First-principles data

Si solute at the Σ9 (114)[1-10] STGB in bcc W, sitting substitutionally on W positions, solute excess counted as 2.35 solute atoms per nm² / r2SCAN / shortest Si–W interatomic distance 2.54 Å / Si solute Bader net charge -0.62 e / grain boundary expansion relative to the clean boundary, measured along the boundary normal -0.16 Å